Computed values

r2SCAN gives ZrPd3In2 (space group P-3m1) a PDOS(E_F) of zirconium 4d orbitals per eV per atom of Zr of 1.12, a PDOS(E_F) of palladium 4d orbitals per eV per atom of Pd of 0.26, a PDOS(E_F) of indium 5s orbitals per eV per atom of In of 0.054 and a PDOS(E_F) of indium 5p orbitals per eV per atom of In of 0.39.

r2SCAN gives La4GaCBi (space group Cmcm) a PDOS(E_F) of bismuth 6p orbitals per eV per atom of Bi of 0.037.

r²SCAN+rVV10 predicts that BaMgAs2 (space group I4/mmm) has a PDOS(E_F) of barium 5d orbitals per eV per atom of Ba of 0.29, a PDOS(E_F) of arsenic 4s orbitals per eV per atom of As of 0.003 and a PDOS(E_F) of arsenic 4p orbitals per eV per atom of As of 0.26.

r2SCAN gives FeCoAl2 (space group I4/mmm) a PDOS(E_F) of iron 3d orbitals per eV per atom of Fe of 0.33, a PDOS(E_F) of cobalt 3d orbitals per eV per atom of Co of 0.28 and a PDOS(E_F) of aluminum 3p orbitals per eV per atom of Al of 0.085.

r2SCAN predicts that Mg2InSn3 (space group Cmmm) has a PDOS(E_F) of indium 5s orbitals per eV per atom of In of 0.13, a PDOS(E_F) of indium 5p orbitals per eV per atom of In of 0.29, a PDOS(E_F) of tin 5s orbitals per eV per atom of Sn of 0.076 and a PDOS(E_F) of tin 5p orbitals per eV per atom of Sn of 0.46.

r2SCAN gives Sc2Co3Ru (space group R-3m) a PDOS(E_F) of scandium 3d orbitals per eV per atom of Sc of 0.34, a PDOS(E_F) of cobalt 3d orbitals per eV per atom of Co of 0.87 and a PDOS(E_F) of ruthenium 4d orbitals per eV per atom of Ru of 0.46.

r2SCAN gives NiPd5Al6 (space group Immm) a PDOS(E_F) of nickel 3d orbitals per eV per atom of Ni of 0.49, a PDOS(E_F) of palladium 4d orbitals per eV per atom of Pd of 0.19 and a PDOS(E_F) of aluminum 3p orbitals per eV per atom of Al of 0.28.

r2SCAN predicts that Zr5Co4Ru (space group P4/mmm) has a PDOS(E_F) of zirconium 4d orbitals per eV per atom of Zr of 0.63, a PDOS(E_F) of cobalt 3d orbitals per eV per atom of Co of 0.20 and a PDOS(E_F) of ruthenium 4d orbitals per eV per atom of Ru of 0.28.

r2SCAN gives YScRhPd (space group F-43m) a PDOS(E_F) of yttrium 4d orbitals per eV per atom of Y of 0.46, a PDOS(E_F) of scandium 3d orbitals per eV per atom of Sc of 0.49, a PDOS(E_F) of rhodium 4d orbitals per eV per atom of Rh of 0.43 and a PDOS(E_F) of palladium 4d orbitals per eV per atom of Pd of 0.18.

r²SCAN+rVV10 gives Y6SnTe3S2 (space group C2/m) a PDOS(E_F) of yttrium 4d orbitals per eV per atom of Y of 0.70, a PDOS(E_F) of tin 5s orbitals per eV per atom of Sn of 0.006, a PDOS(E_F) of tin 5p orbitals per eV per atom of Sn of 0.17, a PDOS(E_F) of tellurium 5s orbitals per eV per atom of Te of 0.005, a PDOS(E_F) of tellurium 5p orbitals per eV per atom of Te of 0.088 and a PDOS(E_F) of sulfur 3p orbitals per eV per atom of S of 0.042.

r2SCAN gives LaMnZr2N4 (space group Cmcm) a PDOS(E_F) of lanthanum 5d orbitals per eV per atom of La of 0.14, a PDOS(E_F) of lanthanum 4f orbitals per eV per atom of La of 0.095, a PDOS(E_F) of manganese 3d orbitals per eV per atom of Mn of 0.53, a PDOS(E_F) of zirconium 4d orbitals per eV per atom of Zr of 0.44 and a PDOS(E_F) of nitrogen 2p orbitals per eV per atom of N of 0.069.

r²SCAN+rVV10 gives Ag2MgAlTe4 (space group I-4) a PDOS(E_F) of silver 4d orbitals per eV per atom of Ag of 0.52, a PDOS(E_F) of aluminum 3p orbitals per eV per atom of Al of 0.053, a PDOS(E_F) of tellurium 5s orbitals per eV per atom of Te of 0.008 and a PDOS(E_F) of tellurium 5p orbitals per eV per atom of Te of 1.38.

r²SCAN+rVV10 gives La2CuSb4 (space group P-4m2) a PDOS(E_F) of lanthanum 5d orbitals per eV per atom of La of 0.24, a PDOS(E_F) of lanthanum 4f orbitals per eV per atom of La of 0.082, a PDOS(E_F) of copper 3d orbitals per eV per atom of Cu of 0.13, a PDOS(E_F) of antimony 5s orbitals per eV per atom of Sb of 0.024 and a PDOS(E_F) of antimony 5p orbitals per eV per atom of Sb of 0.37.

r2SCAN predicts that Cs3Au3Tl (space group C2/m) has a PDOS(E_F) of gold 5d orbitals per eV per atom of Au of 0.030, a PDOS(E_F) of thallium 6s orbitals per eV per atom of Tl of 0.032 and a PDOS(E_F) of thallium 6p orbitals per eV per atom of Tl of 0.90.

r2SCAN gives Ni2Cu5Zn2 (space group Cm) a PDOS(E_F) of nickel 3d orbitals per eV per atom of Ni of 0.61, a PDOS(E_F) of copper 3d orbitals per eV per atom of Cu of 0.10 and a PDOS(E_F) of zinc 3d orbitals per eV per atom of Zn of 0.011.

r2SCAN gives Nb6PtSn (space group Pm-3) a PDOS(E_F) of niobium 4d orbitals per eV per atom of Nb of 1.44, a PDOS(E_F) of platinum 5d orbitals per eV per atom of Pt of 0.66, a PDOS(E_F) of tin 5s orbitals per eV per atom of Sn of 0.038 and a PDOS(E_F) of tin 5p orbitals per eV per atom of Sn of 0.24.

r2SCAN gives Ti3CoZn (space group P21/m) a PDOS(E_F) of titanium 3d orbitals per eV per atom of Ti of 0.75, a PDOS(E_F) of cobalt 3d orbitals per eV per atom of Co of 0.32 and a PDOS(E_F) of zinc 3d orbitals per eV per atom of Zn of 0.010.

r2SCAN gives TiMnGe (space group Pnma) a PDOS(E_F) of titanium 3d orbitals per eV per atom of Ti of 0.36, a PDOS(E_F) of manganese 3d orbitals per eV per atom of Mn of 0.21, a PDOS(E_F) of germanium 4s orbitals per eV per atom of Ge of 0.003 and a PDOS(E_F) of germanium 4p orbitals per eV per atom of Ge of 0.039.

r2SCAN predicts that V4ZnGaC2 (space group P-6m2) has a PDOS(E_F) of vanadium 3d orbitals per eV per atom of V of 0.89, a PDOS(E_F) of zinc 3d orbitals per eV per atom of Zn of 0.024, a PDOS(E_F) of gallium 4s orbitals per eV per atom of Ga of 0.010, a PDOS(E_F) of gallium 4p orbitals per eV per atom of Ga of 0.16 and a PDOS(E_F) of carbon 2p orbitals per eV per atom of C of 0.042.

r2SCAN predicts that YbPtIn (space group P-62m) has a PDOS(E_F) of ytterbium 5d orbitals per eV per atom of Yb of 0.47, a PDOS(E_F) of ytterbium 4f orbitals per eV per atom of Yb of 1.14, a PDOS(E_F) of platinum 5d orbitals per eV per atom of Pt of 0.24, a PDOS(E_F) of indium 5s orbitals per eV per atom of In of 0.045 and a PDOS(E_F) of indium 5p orbitals per eV per atom of In of 0.59.

r2SCAN predicts that Sc3Si (space group P42/n) has a PDOS(E_F) of scandium 3d orbitals per eV per atom of Sc of 1.05 and a PDOS(E_F) of silicon 3p orbitals per eV per atom of Si of 0.14.

r²SCAN+rVV10 gives Cu2InGeTe4 (space group I-42m) a PDOS(E_F) of copper 3d orbitals per eV per atom of Cu of 0.20, a PDOS(E_F) of indium 5s orbitals per eV per atom of In of 0.045, a PDOS(E_F) of indium 5p orbitals per eV per atom of In of 0.15, a PDOS(E_F) of germanium 4s orbitals per eV per atom of Ge of 0.63, a PDOS(E_F) of germanium 4p orbitals per eV per atom of Ge of 0.058 and a PDOS(E_F) of tellurium 5s orbitals per eV per atom of Te of 0.023.

r2SCAN predicts that Eu4Ir (space group I41/amd) has a PDOS(E_F) of europium 5d orbitals per eV per atom of Eu of 0.52, a PDOS(E_F) of europium 4f orbitals per eV per atom of Eu of 0.40 and a PDOS(E_F) of iridium 5d orbitals per eV per atom of Ir of 0.23.

r2SCAN gives YPd14Au (space group P4/mmm) a PDOS(E_F) of yttrium 4d orbitals per eV per atom of Y of 0.10, a PDOS(E_F) of palladium 4d orbitals per eV per atom of Pd of 1.38 and a PDOS(E_F) of gold 5d orbitals per eV per atom of Au of 0.21.